First-principles data

Nb8Cr [#139] by PBEsol → density ρ 8.738 g/cm3, average nearest-neighbor distance 2.746 Å, unit-cell parameter a 9.683 Å, c 3.224 Å, mean bond length between the Nb site and its 8 nearest neighbours 2.805 Å
As2TeSeBr2 [#1] by rVV10 → density ρ 4.921 g/cm3, average nearest-neighbor distance 2.663 Å, unit-cell parameter a 7.433 Å, unit-cell parameter b 7.530 Å, c 7.953 Å
CsCN5O2 [#9] by HSE06 → density ρ 2.554 g/cm3, average nearest-neighbor distance 1.496 Å, unit-cell parameter a 12.59 Å, unit-cell parameter b 5.554 Å, c 9.215 Å, β angle of the conventional unit cell 94.99 °
ordered Mg0.5Cd0.5Se [#122] by HSE06 → density ρ 4.437 g/cm3, average nearest-neighbor distance 2.595 Å, unit-cell parameter a 6.034 Å, c 12.12 Å, mean bond length between the Mg site and its 4 nearest neighbours 2.572 Å
Ti5AlC2 [#187] by r2SCAN → density ρ 4.288 g/cm3, average nearest-neighbor distance 2.309 Å, unit-cell parameter a 3.037 Å, c 14.08 Å, mean first-shell distance ⟨R⟩ for the Ti site 2.556 Å
Hg3Cu7 [#12] by r2SCAN → density ρ 12.06 g/cm3, average nearest-neighbor distance 2.613 Å, unit-cell parameter a 13.99 Å, unit-cell parameter b 3.947 Å, c 5.406 Å, β angle of the conventional unit cell 105.1 °
ScRu2Sb2 [#139] by r2SCAN → density ρ 8.000 g/cm3, average nearest-neighbor distance 2.705 Å, unit-cell parameter a 4.342 Å, c 10.80 Å, mean bond length between the Sb site and its 5 nearest neighbours 2.585 Å
Ti3S3Se2Te [#156] by rev-vdW-DF2 → density ρ 4.571 g/cm3, average nearest-neighbor distance 2.523 Å, unit-cell parameter a 3.433 Å, c 18.70 Å, mean bond length between the Ti site and its 6 nearest neighbours 2.548 Å